According to DFT-PBEsol, La₆Rh₂CoAu in R3 has a cell parameter a of 7.036 angstrom and a c-axis length of 19.60 angstrom.

At the DFT-PBEsol level, W substituting for Fe in L12 Fe3Ga in Pm-3m (1 in 24) shows a cell parameter a of 3.609 angstrom, an average distance from the dopant site to its 12 nearest neighbors of 2.594 angstrom and a ΔV/V (per-atom volumes) of 0.820 %.

At the r2SCAN+rVV10 level, P₂WO₈ in P-3m1 shows a cell parameter a of 5.133 angstrom, a c-axis length of 5.663 angstrom, a D_calc of 4.803 g/cm^3, an average nearest-neighbour interatomic distance of 1.555 angstrom and a mean interlayer distance of 5.663 angstrom.

According to DFT-PBEsol, SbTeSe in P-1 (remark: doubtful: the k-mesh, or the interpolation on it, may be too coarse) has a cell parameter a of 4.103 angstrom, a b lattice parameter of 6.774 angstrom, a c-axis length of 7.186 angstrom and a D_calc of 6.321 g/cm^3.

According to DFT (r2SCAN), YCuAl₂ in C2/m has a cell parameter a of 9.430 angstrom, a b lattice parameter of 5.445 angstrom and a c-axis length of 8.938 angstrom.

According to DFT (r2SCAN), Co substituting for Pd (site 2 of 2) in NaPd3Ge2 in Imma (1 in 18) has a cell parameter a of 7.271 angstrom, a b lattice parameter of 9.979 angstrom, a c-axis length of 5.774 angstrom, an average distance from the dopant site to its 4 nearest neighbors of 2.378 angstrom and a ΔV/V (per-atom volumes) of -1.078 %.

At the DFT (r2SCAN) level, SrAg2RhF8 in P2/m shows a cell parameter a of 4.326 angstrom, a b lattice parameter of 7.298 angstrom and a c-axis length of 5.443 angstrom.

At the DFT (r2SCAN) level, a Pb-on-Bi substitution (PbBi) in Mg₂InBi in P4/mmm (on 1 of 8 sublattice sites) shows a cell parameter a of 4.849 angstrom, a c-axis length of 4.232 angstrom, an average distance from the dopant site to its 12 nearest neighbors of 3.263 angstrom and a ΔV/V (per-atom volumes) of -0.144 %.

At the DFT (r2SCAN) level, a Bi-on-Ga substitution (BiGa) in chalcopyrite copper gallium ditelluride (on 1 of 8 sublattice sites) shows a cell parameter a of 6.085 angstrom, a c-axis length of 12.16 angstrom, an average distance from the dopant site to its 4 nearest neighbors of 2.985 angstrom and a ΔV/V (per-atom volumes) of 2.954 %.

According to DFT-PBEsol, a Ru-on-Fe substitution (RuFe) (site 1 of 6) in Fe₆Pt₂PdNi in P4mm (Ru doping level: 8.33%) (remark: doubtful) has a cell parameter a of 2.612 angstrom, a c-axis length of 18.13 angstrom, an average distance from the dopant site to its 12 nearest neighbors of 2.597 angstrom and a ΔV/V (per-atom volumes) of -0.747 %.

According to DFT (r2SCAN), Ni₄Cu₃Al₇ in Amm2 has a cell parameter a of 2.907 angstrom, a b lattice parameter of 4.092 angstrom and a c-axis length of 28.69 angstrom.

According to DFT (r2SCAN), Rb substituting for Cs in Cs2ThCl6 in Fm-3m (1 in 8) has a cell parameter a of 10.80 angstrom, an average distance from the dopant site to its 12 nearest neighbors of 3.788 angstrom and a ΔV/V (per-atom volumes) of -0.690 %.